DFT results

amorphous indium-zinc oxide (1:5 In:Zn), O atom (of a hydroxyl; neighbours Zn at 1.99 Å (which has 4 O), Zn at 2.04 Å (4 O), Zn at 2.16 Å (5 O); H at 1.024 Å; 1.02 Å from the defect) at interstitial H (charge +1; as a hydroxyl; nearest metals Zn at 2.2 Å, Zn at 2.4 Å, Zn at 2.5 Å, Zn at 2.6 Å and Zn at 3.0 Å), broadening of 1 eV, energy axis shifted so the ZnO peak matches experiment
functional: LAK with a full core hole on r²SCAN geometries
remark: such values missed their lab check; a learned potential made the glass; includes a lasting rearrangement of the glass
oxygen K-edge XAS onset (0.25 Mb cross-section threshold): 533.14 eV
O K-edge XAS intensity-weighted average energy (IWAE, 528–548 eV): 539.55 eV
X-ray absorption peak energy E$_p$ (O K edge, 1st of 2 peaks): 535.0 eV
photon energy of O K-edge absorption peak 2 of 2: 539.8 eV

amorphous In-Ga-Zn oxide (In:Ga:Zn = 1:4:1), O atom (neighbours Ga at 1.85 Å (which has 4 O), Ga at 1.85 Å (4 O), Ga at 1.92 Å (5 O)), defect-free, quenched sample 1, 1 eV broadening, energy scale calibrated to ZnO's measured peak
functional: r²SCAN with half a core hole
remark: such values missed their lab check; a learned potential made the glass
oxygen K-edge XAS onset (0.25 Mb cross-section threshold): 533.58 eV
O K-edge XAS intensity-weighted average energy (IWAE, 528–548 eV): 539.42 eV
O K-edge absorption peak energy (single peak): 537.1 eV

amorphous Ga-Zn oxide (Ga:Zn = 1:5), O atom (neighbours Zn at 1.89 Å (which has 4 O), Ga at 1.90 Å (5 O), Zn at 1.94 Å (4 O); 3.5 Å from the defect) at an O vacancy (charge 0; the missing O was bonded to 1 Ga and 3 Zn; nearest metals Zn at 1.6 Å, Ga at 1.6 Å, Zn at 2.4 Å, Zn at 2.4 Å and Ga at 3.2 Å), 1 eV broadening, energy scale calibrated to ZnO's measured peak
functional: r²SCAN with half a core hole
remark: such values missed their lab check; a learned potential made the glass
oxygen K-edge XAS onset (0.25 Mb cross-section threshold): 531.56 eV
O K-edge XAS intensity-weighted average energy (IWAE, 528–548 eV): 539.11 eV
X-ray absorption peak energy E$_p$ (O K edge, 1st of 4 peaks): 536.4 eV
photon energy of O K-edge absorption peak 2 of 4: 539.7 eV
energy of the 3rd of 4 peaks in the O K-edge XAS spectrum: 542.4 eV
4th peak energy in O K-XANES (of 4 peaks): 546.8 eV

amorphous multicomponent oxide with In, Ga and Zn cations in a mole ratio of 5:1:6, O atom (neighbours In at 2.09 Å (which has 5 O), Zn at 2.09 Å (5 O), In at 2.15 Å (6 O), In at 2.20 Å (6 O)), defect-free, melt-quenched sample 7, broadened by 1 eV, energy scale aligned to the experimental peak of ZnO
functional: r²SCAN with half a core hole
remark: such values missed their lab check; a learned potential made the glass
oxygen K-edge XAS onset (0.25 Mb cross-section threshold): 531.01 eV
O K-edge XAS intensity-weighted average energy (IWAE, 528–548 eV): 538.68 eV
X-ray absorption peak energy E$_p$ (O K edge, 1st of 4 peaks): 532.4 eV
photon energy of O K-edge absorption peak 2 of 4: 534.8 eV
energy of the 3rd of 4 peaks in the O K-edge XAS spectrum: 537.8 eV
4th peak energy in O K-XANES (of 4 peaks): 540.3 eV

amorphous indium-gallium oxide (2:1 In:Ga), O atom (neighbours Ga at 1.83 Å (which has 4 O), In at 2.12 Å (6 O), In at 2.18 Å (6 O)), defect-free, melt-quenched sample 1, broadened by 1 eV, energy scale aligned to the experimental peak of ZnO
functional: r²SCAN with half a core hole
remark: such values missed their lab check; a learned potential made the glass
oxygen K-edge XAS onset (0.25 Mb cross-section threshold): 531.80 eV
O K-edge XAS intensity-weighted average energy (IWAE, 528–548 eV): 538.62 eV
X-ray absorption peak energy E$_p$ (O K edge, 1st of 3 peaks): 533.2 eV
photon energy of O K-edge absorption peak 2 of 3: 536.9 eV
energy of the 3rd of 3 peaks in the O K-edge XAS spectrum: 539.3 eV

amorphous gallium-zinc oxide (1:1 Ga:Zn), O atom (neighbours Ga at 1.93 Å (which has 4 O), Ga at 1.94 Å (4 O), Ga at 1.97 Å (4 O), Zn at 2.20 Å (4 O); 1.89 Å from the defect) at an O vacancy (charge +2; the missing O was bonded to 2 Ga and 1 Zn; nearest metals Ga at 1.7 Å, Ga at 2.0 Å, Zn at 2.3 Å, Ga at 2.6 Å and Ga at 2.7 Å), broadening of 1 eV, energy axis shifted so the ZnO peak matches experiment
functional: r²SCAN with a full core hole
remark: such values missed their lab check; a learned potential made the glass
oxygen K-edge XAS onset (0.25 Mb cross-section threshold): 533.24 eV
O K-edge XAS intensity-weighted average energy (IWAE, 528–548 eV): 538.63 eV
X-ray absorption peak energy E$_p$ (O K edge, 1st of 3 peaks): 534.9 eV
photon energy of O K-edge absorption peak 2 of 3: 538.2 eV
energy of the 3rd of 3 peaks in the O K-edge XAS spectrum: 542.6 eV

amorphous Ga-Zn oxide (Ga:Zn = 5:1), O atom (neighbours Ga at 1.84 Å (which has 4 O), Ga at 1.92 Å (5 O), Ga at 1.97 Å (5 O)), defect-free, quenched sample 3, rearranged to a lower form, 1 eV broadening, energy scale calibrated to ZnO's measured peak
functional: LAK with a full core hole on r²SCAN geometries
remark: such values missed their lab check; a learned potential made the glass
oxygen K-edge XAS onset (0.25 Mb cross-section threshold): 532.74 eV
O K-edge XAS intensity-weighted average energy (IWAE, 528–548 eV): 538.76 eV
O K-edge absorption peak energy (single peak): 535.0 eV

amorphous indium-gallium oxide (1:1 In:Ga), O atom (neighbours Ga at 1.90 Å (which has 5 O), In at 2.13 Å (5 O), In at 2.14 Å (6 O), In at 2.38 Å (7 O)), defect-free, melt-quenched sample 8, broadened by 1 eV, energy scale aligned to the experimental peak of ZnO
functional: r²SCAN with half a core hole
remark: such values missed their lab check; a learned potential made the glass
oxygen K-edge XAS onset (0.25 Mb cross-section threshold): 531.89 eV
O K-edge XAS intensity-weighted average energy (IWAE, 528–548 eV): 538.81 eV
X-ray absorption peak energy E$_p$ (O K edge, 1st of 2 peaks): 533.9 eV
photon energy of O K-edge absorption peak 2 of 2: 539.3 eV

amorphous indium-zinc oxide (5:1 In:Zn), O atom (of a hydroxyl; neighbours In at 2.23 Å (which has 5 O), In at 2.23 Å (5 O), In at 2.27 Å (6 O); H at 0.988 Å; 0.99 Å from the defect) at interstitial H (charge +1; as a hydroxyl; nearest metals In at 2.6 Å, In at 2.8 Å, In at 2.9 Å, In at 2.9 Å and In at 3.1 Å), broadening of 1 eV, energy axis shifted so the ZnO peak matches experiment
functional: LAK with a full core hole on r²SCAN geometries
remark: such values missed their lab check; a learned potential made the glass
oxygen K-edge XAS onset (0.25 Mb cross-section threshold): 533.52 eV
O K-edge XAS intensity-weighted average energy (IWAE, 528–548 eV): 539.33 eV
X-ray absorption peak energy E$_p$ (O K edge, 1st of 3 peaks): 535.6 eV
photon energy of O K-edge absorption peak 2 of 3: 537.6 eV
energy of the 3rd of 3 peaks in the O K-edge XAS spectrum: 545.6 eV

amorphous multicomponent oxide with In, Ga and Zn cations in a mole ratio of 5:1:3, O atom (of a hydroxyl; neighbours In at 2.21 Å (which has 6 O), In at 2.24 Å (5 O), In at 2.37 Å (6 O); H at 0.992 Å; 0.99 Å from the defect) at interstitial H (charge +1; as a hydroxyl; nearest metals Ga at 2.5 Å, In at 2.6 Å, In at 2.6 Å, In at 2.9 Å and In at 3.1 Å), broadening of 1 eV, energy axis shifted so the ZnO peak matches experiment
functional: LAK with a full core hole on r²SCAN geometries
remark: such values missed their lab check; a learned potential made the glass
oxygen K-edge XAS onset (0.25 Mb cross-section threshold): 533.13 eV
O K-edge XAS intensity-weighted average energy (IWAE, 528–548 eV): 539.40 eV
X-ray absorption peak energy E$_p$ (O K edge, 1st of 3 peaks): 535.1 eV
photon energy of O K-edge absorption peak 2 of 3: 538.9 eV
energy of the 3rd of 3 peaks in the O K-edge XAS spectrum: 546.7 eV

amorphous indium-gallium oxide (1:5 In:Ga), O atom (neighbours Ga at 1.88 Å (which has 4 O), Ga at 1.89 Å (5 O), Ga at 1.91 Å (5 O)), defect-free, melt-quenched sample 5, broadened by 1 eV, energy scale aligned to the experimental peak of ZnO
functional: r²SCAN with half a core hole
remark: such values missed their lab check; a learned potential made the glass
oxygen K-edge XAS onset (0.25 Mb cross-section threshold): 533.04 eV
O K-edge XAS intensity-weighted average energy (IWAE, 528–548 eV): 539.39 eV
X-ray absorption peak energy E$_p$ (O K edge, 1st of 3 peaks): 535.1 eV
photon energy of O K-edge absorption peak 2 of 3: 539.0 eV
energy of the 3rd of 3 peaks in the O K-edge XAS spectrum: 547.2 eV

amorphous multicomponent oxide with In, Ga and Zn cations in a mole ratio of 2:1:2, O atom (of a hydroxyl; neighbours Zn at 2.07 Å (which has 4 O), In at 2.27 Å (6 O), In at 2.37 Å (6 O); H at 0.970 Å; 0.97 Å from the defect) at interstitial H (charge +1; as a hydroxyl; nearest metals Zn at 2.4 Å, In at 2.7 Å, In at 2.7 Å, In at 2.8 Å and Zn at 2.9 Å), broadening of 1 eV, energy axis shifted so the ZnO peak matches experiment
functional: r²SCAN with a full core hole
remark: such values missed their lab check; a learned potential made the glass
oxygen K-edge XAS onset (0.25 Mb cross-section threshold): 533.54 eV
O K-edge XAS intensity-weighted average energy (IWAE, 528–548 eV): 538.82 eV
X-ray absorption peak energy E$_p$ (O K edge, 1st of 2 peaks): 535.2 eV
photon energy of O K-edge absorption peak 2 of 2: 539.4 eV

amorphous multicomponent oxide with In, Ga and Zn cations in a mole ratio of 3:1:1, O atom (neighbours Ga at 1.89 Å (which has 5 O), Zn at 2.00 Å (4 O), In at 2.09 Å (6 O)), defect-free, melt-quenched sample 6, broadened by 1 eV, energy scale aligned to the experimental peak of ZnO
functional: LAK with a full core hole on r²SCAN geometries
remark: such values missed their lab check; a learned potential made the glass
oxygen K-edge XAS onset (0.25 Mb cross-section threshold): 531.62 eV
O K-edge XAS intensity-weighted average energy (IWAE, 528–548 eV): 538.30 eV
X-ray absorption peak energy E$_p$ (O K edge, 1st of 3 peaks): 533.8 eV
photon energy of O K-edge absorption peak 2 of 3: 536.9 eV
energy of the 3rd of 3 peaks in the O K-edge XAS spectrum: 543.8 eV

amorphous InGaZnO4 of low density (4.75 g/cm³), O atom (neighbours Zn at 1.89 Å (which has 3 O), Zn at 1.96 Å (4 O), Zn at 2.00 Å (4 O), Zn at 2.04 Å (4 O); 2.74 Å from the defect) at an O vacancy (charge +2; the missing O was bonded to 1 In and 3 Zn; nearest metals Zn at 2.0 Å, Zn at 2.5 Å, In at 2.5 Å, Zn at 2.9 Å and Zn at 3.2 Å), 1 eV broadening, energy scale calibrated to ZnO's measured peak
functional: r²SCAN with half a core hole
remark: such values missed their lab check; a learned potential made the glass
oxygen K-edge XAS onset (0.25 Mb cross-section threshold): 532.01 eV
O K-edge XAS intensity-weighted average energy (IWAE, 528–548 eV): 539.03 eV
X-ray absorption peak energy E$_p$ (O K edge, 1st of 3 peaks): 534.1 eV
photon energy of O K-edge absorption peak 2 of 3: 537.4 eV
energy of the 3rd of 3 peaks in the O K-edge XAS spectrum: 546.6 eV

amorphous indium-gallium oxide (3:1 In:Ga), O atom (neighbours In at 2.14 Å (which has 5 O), In at 2.17 Å (6 O), In at 2.26 Å (6 O), In at 2.40 Å (6 O)), defect-free, melt-quenched sample 4, broadened by 1 eV, energy scale aligned to the experimental peak of ZnO
functional: r²SCAN with half a core hole
remark: such values missed their lab check; a learned potential made the glass
oxygen K-edge XAS onset (0.25 Mb cross-section threshold): 531.40 eV
O K-edge XAS intensity-weighted average energy (IWAE, 528–548 eV): 538.09 eV
X-ray absorption peak energy E$_p$ (O K edge, 1st of 2 peaks): 533.3 eV
photon energy of O K-edge absorption peak 2 of 2: 537.1 eV

amorphous In-Zn oxide (In:Zn = 1:1), O atom (of those within 4 Å) whose 1s level changes most at an O vacancy (charge +2)
functional: r²SCAN with half a core hole
remark: such values missed their lab check; a learned potential made the glass; some sites aren't minima in HSE06; some sites include a lasting rearrangement of the glass
mean O K-edge leading-edge position at 0.25 Mb for the 8 sites with 3 In and 1 Zn in the first coordination shell (1 eV broadening, calibrated to the experimental ZnO peak position): 531.21 eV
mean O K-edge leading-edge position at 0.25 Mb for the 6 sites with 1 In and 3 Zn in the first coordination shell (1 eV broadening, calibrated to the experimental ZnO peak position): 531.44 eV
O K-edge NEXAFS centroid position (528 to 548 eV, broadened by 1 eV, energy axis calibrated on the experimental ZnO peak, mean of 32 absorbing sites): 538.38 eV
O K-edge absorption centroid (528–548 eV, 1 eV broadening, calibrated to the measured ZnO peak, minimum over 32 sites): 537.62 eV
O K-edge XANES centroid energy (max. of 32 sites, range 528–548 eV, broadening 1 eV, calibrated to the expt. ZnO peak): 539.03 eV
1σ spread of the O K-edge absorption centroid over 32 sites: 0.33 eV

amorphous In-Ga-Zn oxide (In:Ga:Zn = 1:2:1), O atom (neighbours Ga at 1.86 Å (which has 4 O), Ga at 1.88 Å (4 O), Zn at 2.08 Å (4 O)), defect-free, quenched sample 5, rearranged to a lower form, 1 eV broadening, energy scale calibrated to ZnO's measured peak
functional: r²SCAN with half a core hole
remark: such values missed their lab check; a learned potential made the glass
oxygen K-edge XAS onset (0.25 Mb cross-section threshold): 532.29 eV
O K-edge XAS intensity-weighted average energy (IWAE, 528–548 eV): 538.90 eV
X-ray absorption peak energy E$_p$ (O K edge, 1st of 3 peaks): 535.6 eV
photon energy of O K-edge absorption peak 2 of 3: 538.3 eV
energy of the 3rd of 3 peaks in the O K-edge XAS spectrum: 545.0 eV

amorphous gallium-zinc oxide (2:1 Ga:Zn), O atom (neighbours Ga at 1.89 Å (which has 5 O), Ga at 1.90 Å (4 O), Zn at 2.02 Å (4 O), Zn at 2.09 Å (4 O); 3.89 Å from the defect) at an O vacancy (charge +2; the missing O was bonded to 2 Ga and 2 Zn; nearest metals Ga at 2.1 Å, Ga at 2.3 Å, Zn at 2.4 Å, Zn at 2.7 Å and Ga at 3.6 Å), broadening of 1 eV, energy axis shifted so the ZnO peak matches experiment
functional: LAK with a full core hole on r²SCAN geometries
remark: such values missed their lab check; a learned potential made the glass
oxygen K-edge XAS onset (0.25 Mb cross-section threshold): 532.86 eV
O K-edge XAS intensity-weighted average energy (IWAE, 528–548 eV): 538.75 eV
X-ray absorption peak energy E$_p$ (O K edge, 1st of 3 peaks): 534.8 eV
photon energy of O K-edge absorption peak 2 of 3: 536.6 eV
energy of the 3rd of 3 peaks in the O K-edge XAS spectrum: 539.4 eV

amorphous In-Ga-Zn oxide (In:Ga:Zn = 1:1:2), O atom (neighbours Zn at 1.95 Å (which has 4 O), Zn at 2.00 Å (4 O), Zn at 2.04 Å (4 O), Zn at 2.07 Å (4 O)), defect-free, quenched sample 6, 1 eV broadening, energy scale calibrated to ZnO's measured peak
functional: r²SCAN with half a core hole
remark: such values missed their lab check; a learned potential made the glass
oxygen K-edge XAS onset (0.25 Mb cross-section threshold): 531.74 eV
O K-edge XAS intensity-weighted average energy (IWAE, 528–548 eV): 538.45 eV
X-ray absorption peak energy E$_p$ (O K edge, 1st of 2 peaks): 534.9 eV
photon energy of O K-edge absorption peak 2 of 2: 537.2 eV

amorphous In-Zn oxide (In:Zn = 2:1), O atom (neighbours In at 2.16 Å (which has 6 O), In at 2.19 Å (6 O), In at 2.20 Å (6 O), In at 2.39 Å (5 O)), defect-free, quenched sample 5, 1 eV broadening, energy scale calibrated to ZnO's measured peak
functional: r²SCAN with half a core hole
remark: such values missed their lab check; a learned potential made the glass
oxygen K-edge XAS onset (0.25 Mb cross-section threshold): 530.81 eV
O K-edge XAS intensity-weighted average energy (IWAE, 528–548 eV): 538.25 eV
X-ray absorption peak energy E$_p$ (O K edge, 1st of 3 peaks): 532.8 eV
photon energy of O K-edge absorption peak 2 of 3: 537.2 eV
energy of the 3rd of 3 peaks in the O K-edge XAS spectrum: 538.8 eV

amorphous In-Ga-Zn oxide (In:Ga:Zn = 2:1:3), O atom (neighbours Ga at 1.86 Å (which has 4 O), Zn at 2.02 Å (4 O), Zn at 2.04 Å (4 O), In at 2.20 Å (5 O)), defect-free, quenched sample 2, 1 eV broadening, energy scale calibrated to ZnO's measured peak
functional: LAK with a full core hole on r²SCAN geometries
remark: such values missed their lab check; a learned potential made the glass
oxygen K-edge XAS onset (0.25 Mb cross-section threshold): 532.59 eV
O K-edge XAS intensity-weighted average energy (IWAE, 528–548 eV): 538.37 eV
X-ray absorption peak energy E$_p$ (O K edge, 1st of 3 peaks): 534.9 eV
photon energy of O K-edge absorption peak 2 of 3: 537.7 eV
energy of the 3rd of 3 peaks in the O K-edge XAS spectrum: 546.3 eV

amorphous In-Ga-Zn oxide (In:Ga:Zn = 10:1:1), O atom (neighbours In at 2.09 Å (which has 5 O), In at 2.13 Å (5 O), In at 2.22 Å (6 O), In at 2.60 Å (6 O)), defect-free, quenched sample 6, 1 eV broadening, energy scale calibrated to ZnO's measured peak
functional: r²SCAN with half a core hole
remark: such values missed their lab check; a learned potential made the glass
oxygen K-edge XAS onset (0.25 Mb cross-section threshold): 530.93 eV
O K-edge XAS intensity-weighted average energy (IWAE, 528–548 eV): 538.06 eV
X-ray absorption peak energy E$_p$ (O K edge, 1st of 3 peaks): 532.3 eV
photon energy of O K-edge absorption peak 2 of 3: 535.1 eV
energy of the 3rd of 3 peaks in the O K-edge XAS spectrum: 538.2 eV

amorphous indium-zinc oxide (1:2 In:Zn), O atom (neighbours Zn at 1.97 Å (which has 4 O), In at 2.09 Å (5 O), In at 2.17 Å (6 O), In at 2.28 Å (5 O)), defect-free, melt-quenched sample 6, broadened by 1 eV, energy scale aligned to the experimental peak of ZnO
functional: r²SCAN with a full core hole
remark: such values missed their lab check; a learned potential made the glass
oxygen K-edge XAS onset (0.25 Mb cross-section threshold): 531.60 eV
O K-edge XAS intensity-weighted average energy (IWAE, 528–548 eV): 538.51 eV
X-ray absorption peak energy E$_p$ (O K edge, 1st of 2 peaks): 533.0 eV
photon energy of O K-edge absorption peak 2 of 2: 537.7 eV

amorphous multicomponent oxide with In, Ga and Zn cations in a mole ratio of 1:3:2, O atom (neighbours Ga at 1.92 Å (which has 4 O), Ga at 1.97 Å (4 O), In at 2.18 Å (5 O); 2.51 Å from the defect) at an O vacancy (charge +2; the missing O was bonded to 1 In and 2 Ga; nearest metals Ga at 2.3 Å, In at 2.3 Å, Ga at 2.8 Å, Ga at 3.2 Å and Ga at 3.2 Å), broadening of 1 eV, energy axis shifted so the ZnO peak matches experiment
functional: r²SCAN with half a core hole
remark: such values missed their lab check; a learned potential made the glass
oxygen K-edge XAS onset (0.25 Mb cross-section threshold): 531.52 eV
O K-edge XAS intensity-weighted average energy (IWAE, 528–548 eV): 538.77 eV
X-ray absorption peak energy E$_p$ (O K edge, 1st of 5 peaks): 533.2 eV
photon energy of O K-edge absorption peak 2 of 5: 535.0 eV
energy of the 3rd of 5 peaks in the O K-edge XAS spectrum: 536.7 eV
4th peak energy in O K-XANES (of 5 peaks): 540.0 eV

amorphous multicomponent oxide with In, Ga and Zn cations in a mole ratio of 3:1:2, O atom (neighbours Zn at 2.04 Å (which has 5 O), In at 2.06 Å (6 O), In at 2.13 Å (6 O), Ga at 2.25 Å (5 O)), defect-free, melt-quenched sample 7, broadened by 1 eV, energy scale aligned to the experimental peak of ZnO
functional: LAK with a full core hole on r²SCAN geometries
remark: such values missed their lab check; a learned potential made the glass
oxygen K-edge XAS onset (0.25 Mb cross-section threshold): 531.09 eV
O K-edge XAS intensity-weighted average energy (IWAE, 528–548 eV): 538.59 eV
X-ray absorption peak energy E$_p$ (O K edge, 1st of 4 peaks): 532.3 eV
photon energy of O K-edge absorption peak 2 of 4: 534.5 eV
energy of the 3rd of 4 peaks in the O K-edge XAS spectrum: 537.7 eV
4th peak energy in O K-XANES (of 4 peaks): 541.0 eV

amorphous multicomponent oxide with In, Ga and Zn cations in a mole ratio of 2:3:1, O atom (of a hydroxyl; neighbours Ga at 1.88 Å (which has 4 O), In at 2.15 Å (6 O); H at 0.975 Å; 0.98 Å from the defect) at interstitial H (charge +1; as a hydroxyl; nearest metals Ga at 2.4 Å, Ga at 2.6 Å, In at 2.7 Å, Ga at 2.8 Å and Ga at 3.0 Å), broadening of 1 eV, energy axis shifted so the ZnO peak matches experiment
functional: LAK with a full core hole on r²SCAN geometries
remark: such values missed their lab check; a learned potential made the glass
oxygen K-edge XAS onset (0.25 Mb cross-section threshold): 534.33 eV
O K-edge XAS intensity-weighted average energy (IWAE, 528–548 eV): 539.27 eV
O K-edge absorption peak energy (single peak): 536.2 eV

amorphous multicomponent oxide with In, Ga and Zn cations in a mole ratio of 3:2:1, O atom (neighbours Ga at 1.85 Å (which has 5 O), In at 2.11 Å (6 O), In at 2.20 Å (6 O)), defect-free, melt-quenched sample 7, broadened by 1 eV, energy scale aligned to the experimental peak of ZnO
functional: r²SCAN with half a core hole
remark: such values missed their lab check; a learned potential made the glass
oxygen K-edge XAS onset (0.25 Mb cross-section threshold): 531.23 eV
O K-edge XAS intensity-weighted average energy (IWAE, 528–548 eV): 538.83 eV
X-ray absorption peak energy E$_p$ (O K edge, 1st of 3 peaks): 534.1 eV
photon energy of O K-edge absorption peak 2 of 3: 535.5 eV
energy of the 3rd of 3 peaks in the O K-edge XAS spectrum: 538.2 eV

amorphous indium-zinc oxide (1:3 In:Zn), O atom (neighbours Zn at 1.89 Å (which has 3 O), Zn at 2.07 Å (4 O), In at 2.17 Å (6 O), In at 2.26 Å (5 O); 2.56 Å from the defect) at an O vacancy (charge +2; the missing O was bonded to 1 In and 3 Zn; nearest metals Zn at 2.2 Å, Zn at 2.2 Å, In at 2.6 Å, Zn at 2.6 Å and Zn at 3.5 Å), broadening of 1 eV, energy axis shifted so the ZnO peak matches experiment
functional: r²SCAN with a full core hole
remark: such values missed their lab check; a learned potential made the glass
oxygen K-edge XAS onset (0.25 Mb cross-section threshold): 531.64 eV
O K-edge XAS intensity-weighted average energy (IWAE, 528–548 eV): 538.32 eV
X-ray absorption peak energy E$_p$ (O K edge, 1st of 3 peaks): 533.4 eV
photon energy of O K-edge absorption peak 2 of 3: 538.2 eV
energy of the 3rd of 3 peaks in the O K-edge XAS spectrum: 543.9 eV

amorphous indium-gallium oxide (1:2 In:Ga), mean spectrum of 8 random O atoms, defect-free, melt-quenched sample 1, broadened by 1 eV, energy scale aligned to the experimental peak of ZnO
functional: r²SCAN with half a core hole
remark: such values missed their lab check; a learned potential made the glass
oxygen K-edge XAS onset (0.25 Mb cross-section threshold): 532.32 eV
O K-edge XAS intensity-weighted average energy (IWAE, 528–548 eV): 538.92 eV
X-ray absorption peak energy E$_p$ (O K edge, 1st of 2 peaks): 535.0 eV
photon energy of O K-edge absorption peak 2 of 2: 538.9 eV

amorphous gallium-zinc oxide (1:2 Ga:Zn), O atom (neighbours Zn at 1.88 Å (which has 4 O), Zn at 1.91 Å (3 O), Zn at 1.93 Å (4 O)), defect-free, melt-quenched sample 4, broadened by 1 eV, energy scale aligned to the experimental peak of ZnO
functional: r²SCAN with half a core hole
remark: such values missed their lab check; a learned potential made the glass
oxygen K-edge XAS onset (0.25 Mb cross-section threshold): 531.70 eV
O K-edge XAS intensity-weighted average energy (IWAE, 528–548 eV): 538.62 eV
X-ray absorption peak energy E$_p$ (O K edge, 1st of 4 peaks): 534.1 eV
photon energy of O K-edge absorption peak 2 of 4: 535.7 eV
energy of the 3rd of 4 peaks in the O K-edge XAS spectrum: 541.5 eV
4th peak energy in O K-XANES (of 4 peaks): 543.7 eV

amorphous multicomponent oxide with In, Ga and Zn cations in a mole ratio of 1:1:4, O atom (neighbours Ga at 1.91 Å (which has 4 O), Ga at 1.98 Å (4 O), Zn at 2.03 Å (4 O), In at 2.29 Å (5 O); 3.05 Å from the defect) at an O vacancy (charge +2; the missing O was bonded to 2 In and 2 Zn; nearest metals Zn at 2.2 Å, Zn at 2.2 Å, Ga at 2.7 Å, In at 2.8 Å and In at 2.9 Å), broadening of 1 eV, energy axis shifted so the ZnO peak matches experiment
functional: r²SCAN with a full core hole
remark: such values missed their lab check; a learned potential made the glass
oxygen K-edge XAS onset (0.25 Mb cross-section threshold): 532.49 eV
O K-edge XAS intensity-weighted average energy (IWAE, 528–548 eV): 538.62 eV
X-ray absorption peak energy E$_p$ (O K edge, 1st of 3 peaks): 534.8 eV
photon energy of O K-edge absorption peak 2 of 3: 539.2 eV
energy of the 3rd of 3 peaks in the O K-edge XAS spectrum: 540.8 eV

amorphous multicomponent oxide with In, Ga and Zn cations in a mole ratio of 1:3:6, O atom (neighbours Ga at 1.94 Å (which has 5 O), Zn at 2.04 Å (4 O), Zn at 2.19 Å (4 O), Zn at 2.22 Å (5 O)), defect-free, melt-quenched sample 5, broadened by 1 eV, energy scale aligned to the experimental peak of ZnO
functional: LAK with a full core hole on r²SCAN geometries
remark: such values missed their lab check; a learned potential made the glass
oxygen K-edge XAS onset (0.25 Mb cross-section threshold): 531.57 eV
O K-edge XAS intensity-weighted average energy (IWAE, 528–548 eV): 538.38 eV
X-ray absorption peak energy E$_p$ (O K edge, 1st of 3 peaks): 533.9 eV
photon energy of O K-edge absorption peak 2 of 3: 537.3 eV
energy of the 3rd of 3 peaks in the O K-edge XAS spectrum: 545.8 eV